DFT (r2SCAN) predicts that LiBaH3 (Pm-3m) has a static dielectric constant κ of 14.

r²SCAN and HSE06 predicts that Sr2ZnRhO6 (P21/c) has a static dielectric constant κ of 33.

r²SCAN and r²SCAN+rVV10 gives IrSbS4 (C2/m) a static dielectric constant κ of 14.

r²SCAN+U+rVV10 and HSE06 predicts that Co$_2$TeO$_3$Cl$_2$ (P2$_1$/m) has a static dielectric constant κ of 10.

DFT (r2SCAN) gives AlAg$_2$SbS$_4$ (P1) a static dielectric constant κ of 15.

r²SCAN and r²SCAN+rVV10 gives Hg$_2$MgTe$_3$ (Cc) a static dielectric constant κ of 15.

DFT (r2SCAN) predicts that NdBO$_3$ (Pnma) has a static dielectric constant κ of 14. When it is measured, the static permittivity is 11 (ceramic, at microwave frequency).

r²SCAN+U and HSE06 gives VTi$_2$O$_6$ (Pnnm) a static dielectric constant κ of 160.